First-principles data

Q: What does r2SCAN+rVV10 give for the reaction NH2* + aniline → NHPh* + NH3 (surface group's replacement) on β-Si3N4(0001) terminated with 6.0 NH2 and 6.0 NH groups per nm² (1.50 nm² cell) (remark: not checked against measurements)?
A: The energy change on reactant adsorption (adsorbed minus separated) is -0.60 eV, the energy of the separated products relative to the separated reactants is 0.16 eV, the reaction energy from separated reactants to separated products at the most favorable site found is -0.28 eV, the reaction energy from isolated reactants to adsorbed products (before desorption) is -0.11 eV and the energy cost of releasing the product molecule from the surface into the gas phase is 0.27 eV.

Task: estimate the HSE06-D3(BJ)//r2SCAN+rVV10 result for the reaction Ge-O-H* + SiMe3(NMe2) → Ge-O-SiMe3* + HNMe2 (next cycle's ligand exchange; following O-H* + GeCl4 → O-GeCl3* + HCl and then O-GeCl3* + H2O → O-GeCl2(OH)* + HCl and then O-GeCl2(OH)* + H2O → O-GeCl(OH)2* + HCl and then O-GeCl(OH)2* + H2O → O-Ge(OH)3* + HCl; the grafted Ge is bonded to one O of the surface) on α-cristobalite SiO2(101) with a single-silanol surface concentration of 4.9 × 10¹⁴ cm⁻² (1.63 nm² cell) (remark: not checked against measurements).
Answer: energy change on reactant adsorption (adsorbed minus separated) -0.99 eV, energy of the separated products relative to the separated reactants -1.02 eV, reaction energy from isolated reactants to adsorbed products (before desorption) -1.35 eV and energy cost of releasing the product molecule from the surface into the gas phase 0.33 eV